Computed values

melt-quenched amorphous InGaZnO4 (quench rate 270 K/ps), Zn atom (neighbours O at 1.92, 1.95, 2.07 and 2.13 Å; nearest metal Zn at 2.71 Å), melt-quench model no. 3, without defects by r²SCAN (remark: not checked against measurements; a learned potential made the glass) => ΔEB(Zn 1s, initial state) with respect to the pristine-film Zn average 0.22 eV
amorphous In-Ga-Zn oxide (In:Ga:Zn = 4:2:3), Zn atom (bonded to 4 O; 3.79 Å from the defect) at an O vacancy holding one H (charge +1; as H on metal; the missing O was bonded to 2 In and 2 Zn; nearest metals Zn at 1.8 Å, Zn at 1.9 Å, In at 2.0 Å, In at 2.6 Å and In at 3.7 Å) by r²SCAN (remark: not checked against measurements; a learned potential made the glass; without the cell's charged background, about 0.2 eV higher per unit of positive charge; with the core hole its sign may differ) => ΔEB(Zn 1s, initial state) with respect to the pristine-film Zn average -0.20 eV, initial-state Zn 1s core-level shift (CLS) from the same atom's binding energy in the pristine structure 0.20 eV
gallium zinc oxide (amorphous, 1 Ga per 5 Zn), Zn atom (bonded to 4 O; 3.81 Å from the defect) at interstitial H (charge -1; as a hydroxyl; nearest metals Zn at 2.4 Å, Zn at 2.4 Å, Zn at 2.6 Å, Zn at 2.6 Å and Zn at 2.7 Å) by r²SCAN (remark: not checked against measurements; a learned potential made the glass; metals trap two of the electrons, and in HSE06 such forms are almost never as stable as charge +1; includes a lasting rearrangement of the glass; without the cell's charged background, about 0.2 eV higher per unit of positive charge; with the core hole its sign may differ) => ΔEB(Zn 1s, initial state) with respect to the pristine-film Zn average 0.33 eV, initial-state Zn 1s core-level shift (CLS) from the same atom's binding energy in the pristine structure -0.27 eV
gallium zinc oxide (amorphous, 1 Ga per 1 Zn), Zn atom (bonded to 3 O; to 4 O without the defect; 2.30 Å from the defect) at an O vacancy (charge 0; the missing O was bonded to 2 Ga and 2 Zn; nearest metals Ga at 1.4 Å, Ga at 1.6 Å, Zn at 2.3 Å, Zn at 2.8 Å and Zn at 2.9 Å) by r²SCAN (remark: not checked against measurements; a learned potential made the glass; with the core hole its sign may differ) => ΔEB(Zn 1s, initial state) with respect to the pristine-film Zn average 0.53 eV, initial-state Zn 1s core-level shift (CLS) from the same atom's binding energy in the pristine structure 0.66 eV